DFT results

According to transition-state theory on r2SCAN+rVV10, the reaction O-[C3H9Si]* + LaCp3 → O-La(C5H5)2* + [C3H9Si]C5H5 (LaCp3 = tris(cyclopentadienyl)lanthanum) at a full inhibitor layer of (dimethylamino)trimethylsilane (bound by SiMe3(NMe2) + H* → SiC3H9* + C2H7N; 2.5 per nm²), less one molecule per cell, on amorphous HfO2 film surface with an areal OH density of 6.7/nm² (1.19 nm² cell, gas at 10 Pa) (remark: not checked against measurements; a spectator ligand has slipped on or left its metal; one patch of a glass that a learned potential made; with estimated vibrations) has a common logarithm of the net per-site reaction rate in s⁻¹ at 150 °C, competition from other reactions ignored of -18.1, a common logarithm of the net per-site reaction rate in s⁻¹ at 250 °C, competition from other reactions ignored of -14.9 and a common logarithm of the net per-site reaction rate in s⁻¹ at 350 °C, competition from other reactions ignored of -12.9.